DFT results

We ran r²SCAN on MnFe₃Co₂ (Cmmm, no. 65) and found that its magnetic moment is 2.47 μB per atom.
When a (100) slab of YFe₄Si₂ (P4₂/mnm, no. 136) (10.5 Å thick film) is calculated with PBEsol, the magnetic moment is 0.60 μB per atom.
We ran PBEsol on Nb₂Mo₃WCr₂N₄ (I4mm, no. 107) and found that its magnetic moment is 0.27 μB per atom.
When Mn₃ReAu₄Ga₈ (Fmm2, no. 42) is calculated with PBEsol, the magnetic moment is 0.51 μB per atom.
We ran PBEsol on a (100) slab of Ti₂Cu₃Al (Cmmm, no. 65) (8.3 Å thick film) and found that its magnetic moment is 0.27 μB per atom.
When BaCaFeN2 (C2/m) is calculated with HSE06 (remark: not the ground state), the magnetic moment is 0.60 μB per atom.
When a (100) thin film of BaFeSi₃ (slab thickness of about 8 Å, surface indexed in the ordered cell) is calculated with r²SCAN, the magnetic moment is 0.46 μB per atom.
We ran PBEsol on the (001) surface of K2OsBr6 (C2/m) (17.8 Å film) and found that its magnetic moment is 0.22 μB per atom.
When VCl₃ (P-31m, no. 162) is calculated with PBEsol, the magnetic moment is 0.50 μB per atom.
We ran HSE06 on a 2D sheet of FeWO₄Cl (P4/nmm, no. 129) (2-layer-thick film) (remark: not the ground state) and found that its magnetic moment is 0.71 μB per atom.
When a (001) slab of Hf₂CoN₂ (I4/mmm, no. 139) (5.8 Å thick film) is calculated with PBEsol, the magnetic moment is 0.16 μB per atom.
When a (001) slab of Fe (Fm-3m, no. 225) (6.8 Å thick film) is calculated with PBEsol (remark: doubtful), the magnetic moment is 2.49 μB per atom.
When a (11-20) slab of UCu₂P₂ (P-3m1, no. 164) (7.7 Å thick film) is calculated with LDA, the magnetic moment is 0.40 μB per atom.
When a (110) slab of MnCo₃B₂ (Fmm2, no. 42) (5.4 Å thick film) is calculated with HSE06, the magnetic moment is 1.51 μB per atom.
When NiPd₅Fe₂ (I4/mmm, no. 139) is calculated with r²SCAN, the magnetic moment is 1.15 μB per atom.
We ran r²SCAN on Mg₂ZrFeRh₄ (P4/mmm, no. 123) and found that its magnetic moment is 0.54 μB per atom.
We ran PBEsol on a (010) slab of MnBiS₂Cl (Pnma, no. 62) (3.8 Å thick film) (remark: not the ground state) and found that its magnetic moment is 1.00 μB per atom.
We ran r²SCAN on MnCoPt₆Pd₂Ni₂ (Pm, no. 6) and found that its magnetic moment is 0.87 μB per atom.
We ran HISS on FePd₄Co₃Pt (Cm, no. 8) and found that its magnetic moment is 1.30 μB per atom.
When MnCu2In (Fm-3m) is calculated with AM05, the magnetic moment is 0.92 μB per atom. Experimentally, it has a saturation moment per atom of 1 μB.
We ran PBEsol on the (100) surface of Fe2Pd8Al (C2/m) (13.2 Å film) and found that its magnetic moment is 0.75 μB per atom.
When BaSrFe4Se8 (P4/m) is calculated with HSE06 (remark: not the ground state), the magnetic moment is 0.86 μB per atom.
We ran vdW-DF-cx on a (101) slab of FeCo₃Ga₂ (P4/mmm, no. 123) (10.8 Å thick film) and found that its magnetic moment is 0.88 μB per atom.
We ran optPBE-vdW on Mn₆Al₂GaB₆ (C2/m, no. 12) and found that its magnetic moment is 0.13 μB per atom.